formula & system & functional & remark & result \\
\hline
aqueous equilibrium [MnF3(H2O)3]⁻ + F⁻ ⇌ [MnF4]²⁻ + 3 H2O & - & ωB97M-V/SMD//B3LYP-D4 with no outer waters & this method missed its lab check; the method's mean absolute error on like measurements is 8.1 log units & lg K for complex formation at 25 °C 12.0; standard Gibbs free energy of reaction at 25 °C -68.7 kJ mol⁻¹ \\
isolated neutral Br–Au diatomic system & lowest electronic state found, classical scattering by the repulsive part of the potential, by centre-of-mass energy & scalar-relativistic MP2 & not checked against measurements & momentum transfer cross-section σ$_{mt}$ at a collision energy of 100 eV 4.90 Å²; momentum transfer cross-section σ$_{mt}$ at a collision energy of 300 eV 3.25 Å² \\
a-InGaZnO$_{4}$ & In atom (bonded to 6 O; 2.60 Å from the defect) at interstitial H (charge +1; as a hydroxyl; nearest metals In at 2.6 Å, In at 2.7 Å, Ga at 3.0 Å, Ga at 3.0 Å and Zn at 3.4 Å) & r²SCAN & such values missed their lab check, which had only other elements; a learned potential made the glass & quadrupole coupling constant C_Q of ¹¹⁵In -229 MHz; EFG asymmetry parameter η 0.44 \\
SiGe (F-43m) at 6.25% Bi occupancy of the Si site (1.5×10²¹ Bi atoms per cm³) & ordered alloy, periodic array of neutral dopants, at the undoped r2SCAN lattice, no spin-orbit coupling & LAK on r2SCAN geometries & the same calculation in HSE06 missed its lab check; the mass is rough, as the band is strongly mixed; the sampled k-points may miss some valleys & m*$_{opt}$ (electrons) 0.417 m_e; plasma energy E$_{p}$ without background dielectric screening 2.20 eV \\
cyclo[C(C)CHCHCHCH]_ads → cyclo[C(C)CCHCHCH]_ads + H_ads at the iridium (211) surface & - & rev-vdW-DF2 & not checked against measurements & Δ$_{r}$E for separately adsorbed species -0.04 eV \\
Ba-doped Pbcn HfO$_{2}$ (3.12 cat.% Ba) with compensating O vacancies on 1.56% of O sites & clamped to the polar phase's (001) plane at -2% biaxial strain, in its own lowest orientation, one quasi-random Hf31BaO63 cell & r2SCAN+rVV10 & not checked against measurements & calculated band-gap energy (counting any defect levels) 4.58 eV \\
amorphous In-Ga-Zn oxide (In:Ga:Zn = 1:3:6) & O atom (neighbours Ga at 1.83 Å (which has 4 O), Zn at 1.97 Å (4 O), Zn at 2.10 Å (4 O), Zn at 2.25 Å (5 O); 2.92 Å from the defect) at an O vacancy (charge +1; the missing O was bonded to 1 Ga and 3 Zn; nearest metals Zn at 1.7 Å, Zn at 1.7 Å, Zn at 2.5 Å, Ga at 2.8 Å and Zn at 3.1 Å) & HSE06 on r2SCAN geometries & not checked against measurements; a learned potential made the glass; this form is never the stable one in HSE06 & ¹⁷O isotropic hyperfine coupling constant -53.7 MHz; smallest-magnitude principal value of the ¹⁷O hyperfine tensor -47.2 MHz; ¹⁷O hyperfine tensor eigenvalue of second-largest magnitude -47.2 MHz; largest-magnitude ¹⁷O A-tensor principal component -66.8 MHz \\
polar Pca2₁ Hf$_{0.5}$Zr$_{0.5}$O$_{2}$ with cation-site fractions of 12.5% Sc and 12.5% Ta & stress-free, one quasi-random Hf12Zr12Sc4Ta4O64 cell, uniform polarization reversal with oxygen crossing the cation planes, through Pbcm & HSE06 on r2SCAN+rVV10 geometries & not checked against measurements & activation barrier for ferroelectric switching 170.1 meV per formula unit \\
bare CoSi2(111), ending in a Si-Co-Si trilayer & F atom (in F5W; bonded to W, and to Si of the surface; one of 2 alike) of reacted WF6 (split into F5W (on Co and Si) and F (on Si)), coverage 0.91 per nm² & PBEsol ΔSCF on r2SCAN+rVV10 geometries & not checked against measurements; other products may be lower & F 1s BE shift (after adding the work function of the surface without adsorbates, reference: F attached to W in WF$_{6}$ vapor) -2.66 eV \\
4H-SiC & oxygen–nitrogen complex (O$_{\mathrm{i}}$–N$_{\mathrm{i}}$), 4H polytype, charge -1, Cs symmetry, local vibrational mode: the highest of 5, mainly a stretch of C-N & r²SCAN & - & fractional contribution of the defect's nitrogen atom to the kinetic energy of the mode 0.63; kinetic energy fraction of the mode localized on a C neighbor at 1.42 Å from the defect N 0.32; kinetic energy fraction of the mode localized on a Si neighbor at 1.69 Å from the defect N 0.02; polar angle θ of the displacement relative to c (defect N) 90 ° \\
pristine RuAl (110) facet & O atom (bonded to Al and 2 Ru of the surface) of adsorbed atomic O, coverage 1.00 per nm² & PBEsol ΔSCF on r2SCAN+rVV10 geometries & its lab check passed, but had no case like this & BE(O 1s) relative to the Fermi edge with single-line experimental calibration 530.11 eV \\
a-InGaZnO (In:Ga:Zn = 1:1:4) & Zn atom (bonded to 4 O; 3.57 Å from the defect) at an O vacancy holding one H (charge -1; as H on metal; the missing O was bonded to 1 In, 1 Ga and 1 Zn; nearest metals Ga at 2.0 Å, In at 2.1 Å, Zn at 2.4 Å, In at 3.2 Å and Zn at 3.5 Å) & r²SCAN & not checked against measurements; a learned potential made the glass; it may ionize in a larger cell; metals trap two of the electrons, and in HSE06 such forms are almost never as stable as charge +1; without the cell's charged background, about 0.2 eV higher per unit of positive charge; with the core hole its sign may differ & ΔE$_{B}$(Zn 1s, initial state) with respect to the pristine-film Zn average -0.38 eV; change in the atom's initial-state Zn 1s binding energy on introducing the defect -0.05 eV \\
aqueous cleavage of the Ti-N bond of Ti(NH2)3-NHTi(NH2)3 (a cluster model of a nitrogen-rich nitride of Ti) by H3PO4 & 3 further explicit waters, etchant at 1 mol/L, a path on which the metal first binds the new group & r2SCAN-D4/SMD//B3LYP-D4 & this method missed its lab check; includes the metal's uptake of water; the metal may hold too few waters; forms with a further bridge, which can be much lower, were left out & ΔG$_{RC}$ relative to isolated reactants (T = 25 °C) -378.0 kJ mol⁻¹; Gibbs free energy of the intermediate (bond intact, new non-water ligand on the metal) relative to the separated reactants at 25 °C -446.8 kJ mol⁻¹; relative free energy of the product complex (PC) at 25 °C, with the sum of the isolated reactants set to zero -544.2 kJ mol⁻¹ \\
the gas-phase dissociative ionization e⁻ + MoO2Cl2(NHMe2) → MoO2Cl2⁺ + HNMe2 + 2 e⁻ & - & B2GP-PLYP-D3(BJ)//ωB97X-D3(BJ) & not checked against measurements & thermochemical threshold E$_{th}$(0 K) 12.97 eV \\
the reaction cyclo[C(CHCH)CH(O)CHCHCHCH]* → cyclo[C(CHC)CH(O)CHCHCHCH]* + H* on Ru(10-15) & - & RPBE//rev-vdW-DF2 & not checked against measurements & Δ$_{r}$E for separately adsorbed species -0.83 eV \\
w-CoO(0001) with a bridging OH density of 5.7 × 10¹⁴ cm⁻² (Co native oxide model) & full inhibitor layer of butylphosphonic acid (bound by BuPO3H2 → PC4H10O3* + H*), 1.40 nm² cell, 2.8 molecules per nm² & rev-vdW-DF2//r2SCAN+rVV10 & r2SCAN+rVV10 missed its lab check on layers' densities and losses; some protons have moved; this method nearly closes the oxide's gap & mean energy of reaction per molecule -2.78 eV \\